Calculated properties

r2SCAN molecular dynamics predicts that one impact of a neutral 25 eV Ar atom on fluorinated m-HfO2(-111) (18.3 F/nm²) (incident at 55° from the normal, on a line that passes 1.61 Å from F 1.2 Å above the top and 1.79 Å from F 0.3 Å above the top, slab at 0 K, depths below the host's highest atom, negative above it) (remark: one trajectory, not a mean) has a kinetic energy of the slab (at 178 fs) of 7.90 eV.

r2SCAN molecular dynamics gives one impact of a neutral 25 eV Ar atom on bare (100)-oriented TiN surface (incident along the normal, aimed at a point 0.1 Å from the highest atom, which is N, on a line that passes 0.10 Å from N at the top and 0.10 Å from Ti 2.2 Å below the top, slab at 0 K, depths below the host's highest atom, negative above it) (remark: one trajectory, not a mean) a kinetic energy of the slab (at 54.3 fs) of 5.77 eV, a kinetic energy of the slab (at 70.4 fs) of 6.65 eV, a kinetic energy of the slab (at 83.9 fs) of 6.59 eV, a kinetic energy of the slab (at 97.6 fs) of 7.34 eV, a kinetic energy of the slab (at 124 fs) of 11.83 eV and a kinetic energy of the slab (at 138.6 fs) of 8.13 eV.

r2SCAN molecular dynamics predicts that one impact of a neutral 25 eV Ne atom on unsupported monolayer h-BN (incident along the normal, on a line that passes 0.71 Å from B at the top and 0.73 Å from N at the top, slab at 0 K, depths below the host's highest atom, negative above it) (remark: one trajectory, not a mean) has a kinetic energy of the slab (at 94 fs) of 11.11 eV and a kinetic energy of the slab (at 174.8 fs) of 11.76 eV.

r2SCAN molecular dynamics predicts that one impact of a neutral 25 eV Xe atom on chlorine-terminated Si0.5Ge0.5 (100) in the 2×1 reconstruction with singly capped dimer atoms (incident along the normal, aimed at a point 0.1 Å from the highest Si atom, on a line that passes 0.64 Å from Cl 1.9 Å above the top and 0.10 Å from Si at the top, slab at 0 K, depths below the host's highest atom, negative above it) (remark: one trajectory, not a mean) has a kinetic energy of the slab (at 654.9 fs) of 4.03 eV.

r2SCAN molecular dynamics gives one impact of a neutral 25 eV He atom on pristine W(100) (incident along the normal, on a line that passes 1.21 Å from W at the top and 1.58 Å from W at the top, slab at 0 K, depths below the host's highest atom, negative above it) (remark: one trajectory, not a mean) a kinetic energy of the slab (at 0.4 fs) of 0.00 eV, a kinetic energy of the slab (at 2.3 fs) of 0.00 eV, a kinetic energy of the slab (at 4.1 fs) of 0.00 eV, a kinetic energy of the slab (at 6 fs) of 0.00 eV, a kinetic energy of the slab (at 8 fs) of 0.01 eV and a kinetic energy of the slab (at 10.3 fs) of 0.13 eV.

r2SCAN molecular dynamics gives one impact of a neutral 35 eV Ar atom on GaN(0001) partially Cl-terminated, 3 Cl to every 4 top-layer Ga (incident along the normal, on a line that passes 1.42 Å from Cl 1.8 Å above the top and 0.16 Å from Ga 0.1 Å below the top, slab at 0 K, depths below the host's highest atom, negative above it) (remark: the total energy wasn't well conserved; one trajectory, not a mean) a kinetic energy of the slab (at 215 fs) of 12.64 eV and a kinetic energy of the slab (at 340.9 fs) of 8.24 eV.

r2SCAN molecular dynamics gives one impact of a neutral 50 eV Ar atom on β-Si3N4(0001) with 6.0 F and 6.0 NH per nm² (incident along the normal, aimed at a point 0.1 Å from the highest Si atom, on a line that passes 0.93 Å from F 1.1 Å above the top and 0.10 Å from Si 0.1 Å below the top, slab at 0 K, depths below the host's highest atom, negative above it) (remark: one trajectory, not a mean) a kinetic energy of the slab (at 151 fs) of 12.74 eV and a kinetic energy of the slab (at 231.6 fs) of 10.02 eV.

r2SCAN molecular dynamics predicts that one impact of a neutral 15 eV Ar atom on a-SiO2 with surface Si–CH3 groups (4.1 nm⁻²) (incident along the normal, aimed at a point 0.1 Å from the highest Si atom, on a line that passes 1.28 Å from H 1.7 Å above the top and 1.40 Å from C 0.8 Å above the top, slab at 0 K, depths below the host's highest atom, negative above it) (remark: the total energy wasn't well conserved; one trajectory, not a mean; a learned potential made the glass) has a kinetic energy of the slab (at 1.3 fs) of 0.00 eV, a kinetic energy of the slab (at 8.8 fs) of 0.00 eV, a kinetic energy of the slab (at 16.3 fs) of 0.05 eV, a kinetic energy of the slab (at 23.8 fs) of 0.61 eV, a kinetic energy of the slab (at 32.8 fs) of 2.19 eV and a kinetic energy of the slab (at 44.8 fs) of 4.10 eV.

r2SCAN molecular dynamics gives one impact of a neutral 25 eV H atom on pristine Ru(0001) (incident along the normal, on a line that passes 0.77 Å from Ru at the top and 1.30 Å from Ru 2.0 Å below the top, slab at 0 K, depths below the host's highest atom, negative above it) (remark: one trajectory, not a mean; leaves out the loss to the electrons, which may be larger) a kinetic energy of the slab (at 0.1 fs) of 0.00 eV, a kinetic energy of the slab (at 1 fs) of 0.00 eV, a kinetic energy of the slab (at 1.9 fs) of 0.00 eV, a kinetic energy of the slab (at 2.8 fs) of 0.00 eV, a kinetic energy of the slab (at 3.8 fs) of 0.11 eV and a kinetic energy of the slab (at 4.8 fs) of 0.19 eV.

r2SCAN molecular dynamics gives one impact of a neutral 25 eV He atom on chlorine-terminated silicon (100) in the 2×1 reconstruction (one Cl at each end of every dimer) (incident along the normal, aimed at a point 0.1 Å from the highest Si atom, on a line that passes 0.75 Å from Cl 1.9 Å above the top and 0.10 Å from Si at the top, slab at 0 K, depths below the host's highest atom, negative above it) (remark: one trajectory, not a mean) a kinetic energy of the slab (at 13.4 fs) of 2.95 eV, a kinetic energy of the slab (at 15.9 fs) of 3.51 eV, a kinetic energy of the slab (at 26.3 fs) of 5.22 eV, a kinetic energy of the slab (at 29.4 fs) of 7.10 eV, a kinetic energy of the slab (at 38.7 fs) of 9.10 eV and a kinetic energy of the slab (at 49.1 fs) of 8.11 eV.

r2SCAN molecular dynamics gives one impact of a neutral 25 eV Ar atom on bare amorphous Al2O3 (incident along the normal, aimed at a point 0.1 Å from the highest atom, which is O, on a line that passes 0.10 Å from O at the top and 1.49 Å from Al 0.5 Å below the top, slab at 0 K, depths below the host's highest atom, negative above it) (remark: the total energy wasn't well conserved; one trajectory, not a mean; a learned potential made the glass) a kinetic energy of the slab (at 62.6 fs) of 13.27 eV, a kinetic energy of the slab (at 103.8 fs) of 10.33 eV, a kinetic energy of the slab (at 146.3 fs) of 10.66 eV, a kinetic energy of the slab (at 186.8 fs) of 9.17 eV, a kinetic energy of the slab (at 261.4 fs) of 8.21 eV and a kinetic energy of the slab (at 297.4 fs) of 7.39 eV.